Calculated properties

Cl-covered Si0.5Ge0.5(100) surface (2×1, 1 Cl on each dimer atom), etch step (*Ge)(*Si)GeCl2 + Cl2(g) → (*Si)GeCl3 + *GeCl (Cl2 breaking the Ge-Ge back bond; once the site has reacted with 1 Cl2), at the Ge that starts bonded to Cl at 2.18, Cl at 2.27, Si at 2.44 and Ge at 2.52 Å, whose 2.52 Å bond breaks, 1.22 nm² cell by rev-vdW-DF2//r2SCAN+rVV10 (remark: r2SCAN+rVV10 missed its lab check on barriers; a lower path may exist; includes the strain of a crowded layer; one random arrangement of the alloy) -> ΔE‡ relative to the adsorbed reactants 0.29 eV, ETS (relative to separated reactants) 0.28 eV, Ea,rev 1.96 eV, overall energy barrier (largest rise from any state to a later one) 0.29 eV
4H-SiC(000-1) with all other sites capped by H, reaction SiH2(g) + CH3* → CH2(SiH3)* (insertion in a surface bond) at a surface C atom, neighbouring C site occupied by H, cell area 0.98 nm² by ωB97M-V//r2SCAN+rVV10 with a CCSD(T) cluster correction (remark: not checked against measurements) -> forward reaction barrier from the adsorbed state 0.93 eV, Ea,rev 2.84 eV
amorphous Al2O3 with 7.2 OH per nm², reaction [C6H6N]* + Mo(C6H6)2 → [C6H6N]Mo(C6H6)* + C6H6 at a full inhibitor layer of aniline (bound by aniline + OH* → C6H6N* + H2O; 4.5 per nm²), less one molecule per cell,, 1.11 nm² cell by HSE06-D3(BJ)//r2SCAN+rVV10 (remark: not checked against measurements; from a constrained structure, not a true saddle; one patch of a glass that a learned potential made; the slab has a lower form; the true top may be higher) -> transition-state energy relative to the adsorbed state 2.73 eV
methylated amorphous SiO2 (a model of SiOCH), with 2.8 Si-CH3 and 1.4 OH per nm², reaction O-H* + Mo(cht)(CO)3 → O-Mo(CO)3(cht·H)* (Mo(cht)(CO)3 = tricarbonyl(cycloheptatriene)molybdenum), 1.45 nm² cell by optB88-vdW//r2SCAN+rVV10 (remark: r2SCAN+rVV10 missed its lab check on barriers; a lower path may exist; a structure isn't fully relaxed; one patch of a glass that a learned potential made; the slab may have a lower form) -> transition-state energy relative to the adsorbed state 0.88 eV, apparent activation energy relative to the separated reactants -0.12 eV
otherwise Br-covered Si(001) with a (2×1) reconstruction, reaction PH3(g) → PH2* + H* (dissociative adsorption) at the two atoms of one dimer (bare Si and bare Si), surface cell area 2.36 nm² by r2SCAN+rVV10 (remark: this method missed its lab check on barriers) -> forward reaction barrier from the adsorbed state 0.65 eV, TS energy vs. separated reactants -0.81 eV, Ea,rev 1.68 eV
LaF3(0001), ligand transfer F* + BCl3 → Cl* + BFCl2, which hands Cl to a top La atom (originally bonded to 9 F), 1.33 nm² cell by RPBE//r2SCAN+rVV10 (remark: r2SCAN+rVV10 missed its lab check on barriers) -> intrinsic barrier from the adsorbed state 0.34 eV, ETS relative to the separated reactants 0.23 eV, reverse activation barrier relative to the adsorbed products 0.48 eV, overall barrier height with desorption, max(Ej − Ei) for state j after state i 0.34 eV
fluorinated β-Ga2O3 (010) surface with an F coverage of 11.6 nm⁻², ligand transfer F* + AlCl2(CH3) → Cl* + AlFCl(CH3), which hands Cl to a top Ga atom (originally bonded to 3 F and 2 O), surface unit cell of 1.37 nm² by HSE06-D3(BJ)//r2SCAN+rVV10 (remark: r2SCAN+rVV10 missed its lab check on barriers; a higher saddle may lie on the way; a lower path may exist; the surface is metastable, as it has a lower form) -> intrinsic barrier from the adsorbed state 0.72 eV, ETS relative to the separated reactants -1.82 eV, reverse activation barrier relative to the adsorbed products 0.72 eV, overall barrier height with desorption, max(Ej − Ei) for state j after state i 1.85 eV
bare (100) face of TiN, reaction MoOCl4 → MoOCl3* + Cl* at a full inhibitor layer of aniline (bound by aniline → C6H6N* + ½ H2; 4.5 per nm²), 1.78 nm² surface unit cell by optB88-vdW//r2SCAN+rVV10 (remark: not checked against measurements; an unconfirmed saddle; its electronic state is in doubt; the adsorbed precursor is ionized, so this holds only at about one per cell; the top may be a constrained point on the way into the layer) -> transition-state energy relative to the adsorbed state 1.04 eV
amorphous InGaZnO4 with 6.9 OH per nm², reaction O-Ti(NMe2)3* + H2O → O-Ti(NMe2)2(OH)* + HNMe2 (co-reactant's ligand exchange; following O-H* + Ti(NMe2)4 → O-Ti(NMe2)3* + HNMe2; the grafted Ti is bonded to two O of the surface), 1.16 nm² cell by rev-vdW-DF2//r2SCAN+rVV10 (remark: r2SCAN+rVV10 missed its lab check on barriers; a higher saddle may lie on the way; one patch of a glass that a learned potential made) -> forward reaction barrier from the adsorbed state 0.75 eV, TS energy vs. separated reactants -0.17 eV, reverse activation energy from an intermediate 0.64 eV, overall kinetic barrier for reaction and desorption (largest cumulative climb between any state and a later one) 0.87 eV
clean Ge(001)-(2×1) apart from the reaction site, reaction SiH2* → SiH* + H* (decomposition of an adsorbed fragment; the group's H moves to a surface Ge atom that is two bonds from its site) bridging the two atoms of one dimer (Ge and Sn), surface cell area 2.56 nm² by RPBE//r2SCAN+rVV10 (remark: r2SCAN+rVV10 missed its lab check on barriers; the surface rearranged as it relaxed) -> ΔE‡ (from the start of the path) 1.12 eV, Ea,rev 0.61 eV, overall energy barrier (largest rise from any state to a later one) 1.14 eV
Ir(111) with 5.9×10¹⁴ cm⁻² Cl adsorbed on the terrace, etch step *IrCl3 + *Cl → IrCl4(g) (the Ir is an adatom, and takes Cl from the terrace), surface unit cell of 1.02 nm² by rev-vdW-DF2//r2SCAN+rVV10 (remark: not checked against measurements) -> energy barrier 0.49 eV, reverse activation barrier relative to the adsorbed products 0.04 eV
clean Si(001)-2x1, reaction BH3(g) → BH2* + H* (dissociative adsorption; BH2 goes to the Si atom and H to the P atom) at the two atoms of one dimer (bare Si and bare P), surface cell area 2.36 nm² by r2SCAN+rVV10 (remark: this method missed its lab check on barriers; a lower path may exist) -> forward reaction barrier from the adsorbed state 1.05 eV, TS energy vs. separated reactants -0.65 eV, Ea,rev 0.52 eV
amorphous TiO2 with 4.1×10¹⁴ OH/cm², reaction O-H* + TiCl4 → O-TiCl3* + HCl, 1.46 nm² surface unit cell by ωB97M-V//r2SCAN+rVV10 (remark: r2SCAN+rVV10 missed its lab check on barriers; a higher saddle may lie on the way; one patch of a glass that a learned potential made; the adsorbed molecule has a nearly broken bond) -> transition-state energy relative to the adsorbed state 0.60 eV
hydroxylated (-111) surface of monoclinic ZrO2, with 4.5 bridging OH groups per nm², reaction Hf(MeCp)2Me2 → Hf(MeCp)2Me* + Me* (Hf(MeCp)2Me2 = dimethylbis(methylcyclopentadienyl)hafnium), 1.33 nm² surface unit cell by r2SCAN+rVV10 (remark: this method missed its lab check on barriers) -> transition-state energy relative to the adsorbed state 0.62 eV, apparent activation energy relative to the separated reactants -0.50 eV
unpassivated Mo(110) surface, reaction Cl* + SiMe3* → SiMe3Cl (ligand's removal by a reducing agent's fragment; following SiMe3Cl → SiMe3* + Cl*; the grafted Si is bonded to three Mo of the surface), surface cell area 1.12 nm² by RPBE//r2SCAN+rVV10 (remark: not checked against measurements) -> activation energy Ea 1.76 eV, Ea,rev (from adsorbed products) 0.61 eV, overall kinetic barrier for reaction and desorption (largest cumulative climb between any state and a later one) 1.76 eV
amorphous Si2N2O with 1.7 NH2, 3.4 OH and 3.4 NH per nm², etch step (*NH)2(*O)SiF + HF(g) + H2O(g) → (*NH)(*O)SiF2 + *NH2 + H2O(g) (HF breaking the Si-N back bond, with H2O as the proton's relay), at the Si that starts bonded to F at 1.59, O at 1.64, N at 1.69 and N at 1.71 Å, whose 1.71 Å bond breaks, 1.18 nm² cell by RPBE//r2SCAN+rVV10 (remark: r2SCAN+rVV10 missed its lab check on barriers; its edge-sharing tetrahedra may be unusually reactive; one patch of a glass that a learned potential made; one site of one small amorphous model; the surface is metastable, as it has a lower form) -> ΔE‡ relative to the adsorbed reactants 1.20 eV, ETS (relative to separated reactants) 0.74 eV, Ea,rev (from adsorbed products) 1.64 eV
hydrogenated amorphous silicon, with 10% H (modelled as H12Si108), reaction Si-H + H2 → Si-H + H2 of one molecule with one Si-H bond, at one 1.49 Å bond picked as typical, with the attacked Si bonded to 1 H and 3 Si, and the leaving H to 1 Si by rev-vdW-DF2 on r2SCAN+rVV10 geometries (remark: barely checked against measurements; a learned potential made the glass; other bonds change too; probably about 0.2 eV too low, to judge by coupled cluster on molecules) -> barrier height from the molecule's lowest-energy configuration adjacent to the bond 2.20 eV
(NH2 + H)/AlN(10-10) at a coverage of one NH2 on each surface Al and one H on each surface N, reaction N-AlMeCl* + H → N-AlCl(CH2)* + H2 (hydrogen abstraction by a radical; following N-H* + AlMe2Cl → N-AlMeCl* + CH4; the grafted Al is bonded to one N and one NH2 of the surface), 0.93 nm² surface cell by rev-vdW-DF2//r2SCAN+rVV10 (remark: not checked against measurements) -> barrier height ΔE‡ referenced to the adsorbed reactant state 0.23 eV, energy of the transition state with respect to the infinitely separated reactants 0.02 eV, activation barrier for the reverse reaction, starting from the adsorbed products 0.37 eV, overall kinetic barrier (largest E_later − E_earlier over all pairs of states, counting desorption) 0.23 eV
chlorine-terminated Ge(110) surface, reaction H2(g) + Cl* → H* + HCl(g) (exchange with a surface group; the two bonds swap partners) at a surface Ge atom, surface cell area 1.36 nm² by HSE06-D3(BJ)//r2SCAN+rVV10 (remark: not checked against measurements; a higher saddle may lie on the way; includes the strain of a crowded layer) -> forward reaction barrier from the adsorbed state 1.80 eV, TS energy vs. separated reactants 1.79 eV, Ea,rev (from adsorbed products) 1.84 eV
amorphous Si36O75H6 cell representing SiO2 with one OH per six silicon atoms, reaction Si-O + HCl → Si-Cl + H-O of one molecule with one Si-O bond, single typical site: bond length 1.64 Å, Si under attack with 4 O neighbors, departing O with 2 Si neighbors and a bond angle of 132° by r2SCAN on r2SCAN+rVV10 geometries (remark: barely checked against measurements; the glass is a bond-switching model; probably about 0.2 eV too low, to judge by coupled cluster on molecules; the highest of 2 saddles) -> barrier height from the molecule's lowest-energy configuration adjacent to the bond 1.96 eV
β-Si3N4(0001) with 6.0 NH2 and 6.0 NH per nm², etch step (*N)2(*NH)Si(NH2) + HF(g) + NH3(g) → (*N)(*NH)SiF(NH2) + *NH + NH3(g) (HF breaking the Si-N back bond (to *N), with NH3 as the proton's relay), 1.50 nm² cell by ωB97M-V//r2SCAN+rVV10 with a CCSD(T) cluster correction (remark: r2SCAN+rVV10 missed its lab check on barriers) -> intrinsic barrier from the adsorbed state 1.78 eV, ETS relative to the separated reactants 0.76 eV
P2O5-SiO2 glass with an atomic ratio Si:P of 8:1 (model composition Si32P4O74), reaction P-O + NH3 → P-NH2 + H-O of one molecule with one P-O bond, arithmetic mean across 3 typical bonds by rev-vdW-DF2 on r2SCAN+rVV10 geometries (remark: barely checked against measurements; the glass is a bond-switching model; probably about 0.2 eV too low, to judge by coupled cluster on molecules; at some sites a higher saddle may lie on the way; at some sites the H passes by way of another atom; at some sites it includes the molecule's move from another atom, where it may react more easily) -> barrier height from the molecule's lowest-energy configuration adjacent to the bond 1.81 eV
H-covered Si0.75Ge0.25(001)-2×1, reaction H* + H* → H2(g) (recombinative desorption) at neighbouring atoms of two dimers in one row (Si-H and Si-H), surface cell area 2.41 nm² by RPBE//r2SCAN+rVV10 (remark: r2SCAN+rVV10 missed its lab check on barriers; one random arrangement of the alloy) -> activation energy Ea 2.13 eV, Ea,rev (from adsorbed products) 0.00 eV, overall kinetic barrier for reaction and desorption (largest cumulative climb between any state and a later one) 2.14 eV
clean (-111) facet of monoclinic HfO2, reaction Hf(NMe2)4 → Hf(NMe2)3* + NMe2* (dissociative adsorption), surface cell area 1.31 nm² by RPBE//r2SCAN+rVV10 (remark: r2SCAN+rVV10 missed its lab check on barriers; a higher saddle may lie on the way; other bonds change too; the saddle covers only a later part of the step) -> forward reaction barrier from the adsorbed state 0.92 eV, TS energy vs. separated reactants 0.86 eV, Ea,rev 0.45 eV